When Al1 Cu1 Te2 (chalcopyrite, I-42d) is measured, the density is 5.5 g/cm³. With DFT-r2SCAN, we obtain for Al1 Cu1 Te2 (space group Pmc21, no. 26) a density of 5.24 g/cm³, an energy above competing phases of 11 meV/atom and a cohesive energy of 3.42 eV/atom.